First-principles data

crystal & system & theory & remark & energy cost of desorbing the volatile by-product [eV] \\
\hline
bare TiSi$_{2}$(001) in the C54 phase & reaction C6H9* + H2O → hexyne + OH* at a full inhibitor layer of 3-hexyne (bound by hexyne → C6H9* + H*; 2.6 per nm²), 1.57 nm² cell & rev-vdW-DF2//r2SCAN+rVV10 & r2SCAN+rVV10 missed its lab check on layers' densities and losses; the slab has a lower form & 1.58 \\
bare a-HfO$_{2}$ & reaction Ru(dmbd)(CO)3 → Ru(dmbd)(CO)2* + CO (Ru(dmbd)(CO)3 = tricarbonyl(2,3-dimethylbutadiene)ruthenium), 1.19 nm² cell & r2SCAN+rVV10 & one patch of a glass that a learned potential made & 0.08 \\
Si(100)-(2×1), with one H on each dimer atom, carrying the product of Si-H* + MoO2Cl2 → Si-MoO2Cl* + HCl (with one of its O inserted into a bond of the surface) & reaction MoOCl(μ-O)* + H2 → MoHO(μ-O)* + HCl, 1.18 nm² cell & optB88-vdW//r2SCAN+rVV10 & not checked against measurements; the precursor's own reaction is doubtful & 0.74 \\